Formula & Symmetry & experiment & Functional & Result \\
\hline
Ra$_2$AmMoO$_6$ & Fmmm, No. 69 & - & HSE06 hybrid DFT & highest Am on-site moment magnitude within atom-centered spheres 5.27 μB; highest Mo on-site moment magnitude within atom-centered spheres 0.54 μB \\
VS4I & P-1 & - & HSE06 hybrid DFT & highest V on-site moment magnitude within atom-centered spheres 1.08 μB \\
NaTlCuCl6 & C2 & - & HSE06 hybrid DFT & highest Cu on-site moment magnitude within atom-centered spheres 0.68 μB \\
FeIrS4 & P21/c & - & HSE06 hybrid DFT & highest S on-site moment magnitude within atom-centered spheres 0.16 μB; highest Fe on-site moment magnitude within atom-centered spheres 0.16 μB \\
K2F3 & Imma & - & HSE06 hybrid DFT & highest F on-site moment magnitude within atom-centered spheres 0.48 μB \\
Ag2CuCoF6 & P21/c & - & HSE06 hybrid DFT & highest Co on-site moment magnitude within atom-centered spheres 2.63 μB; highest Cu on-site moment magnitude within atom-centered spheres 0.82 μB \\
Sr$_2$FeSbO$_6$ & I4/m, No. 87 & - & HSE06 hybrid DFT & highest Fe on-site moment magnitude within atom-centered spheres 4.05 μB \\
CsVBr$_3$ & P6$_3$/mmc, No. 194 & ordered moment 1.87 μB (CsNiCl3 type, for V, neutron diffraction) & HSE06 hybrid DFT & highest V on-site moment magnitude within atom-centered spheres 2.55 μB \\
Cu$_3$(PO$_4$)F$_3$ & R3, No. 146 & - & HSE06 hybrid DFT & highest Cu on-site moment magnitude within atom-centered spheres 0.78 μB \\
Ba$_3$CaCo$_2$O$_8$ & P$\bar{3}$m1, No. 164 & - & HSE06 hybrid DFT & highest Co on-site moment magnitude within atom-centered spheres 3.04 μB; highest O on-site moment magnitude within atom-centered spheres 0.45 μB \\
BaMoF5 & C2/c & - & HSE06 hybrid DFT & highest Mo on-site moment magnitude within atom-centered spheres 1.71 μB \\
SrFe$_2$IrO$_6$(O$_2$) & P$\bar{1}$, No. 2 & - & HSE06 hybrid DFT & highest Fe on-site moment magnitude within atom-centered spheres 3.85 μB; highest Ir on-site moment magnitude within atom-centered spheres 1.10 μB \\
IrTa(PO$_4$)$_3$ & P1, No. 1 & - & HSE06 hybrid DFT & highest Ir on-site moment magnitude within atom-centered spheres 0.51 μB \\
KNiRhF$_6$ & Imma, No. 74 & - & HSE06 hybrid DFT & highest Ni on-site moment magnitude within atom-centered spheres 1.74 μB \\
C$_{12}$H$_{16}$N$_3$O$_2$ & C2/c, No. 15 & - & HSE06 hybrid DFT & highest O on-site moment magnitude within atom-centered spheres 0.18 μB; highest N on-site moment magnitude within atom-centered spheres 0.15 μB \\
Mn4O7 & P-1 & - & HSE06 hybrid DFT & highest Mn on-site moment magnitude within atom-centered spheres 3.27 μB \\